Calculated properties

r2SCAN+rVV10 gives the etch step (*O)SiF3 + CH3F(g) → *OCH3 + SiF4(g) (CH3F breaking the last Si-O back bond; once the site has reacted with 2 HF) on a-SiO₂ with a surface fluorine concentration of 4.1 at./nm² (Si center with bond distances of 1.56, 1.57 and 1.57 Å to F and 1.60 Å to O before reaction, 1.60 Å bond cleaved, 1.45 nm² simulation cell) (remark: not checked against measurements; one patch of a glass that a learned potential made; one site of one small amorphous model; the surface is metastable, as it has a lower form) a reactant adsorption energy (negative if bound) of -0.35 eV, a net energy change from isolated reactants to isolated products of -0.05 eV, an adsorbed product complex energy with respect to the isolated reactants of -0.06 eV and a desorption energy E_des of the volatile product of 0.01 eV.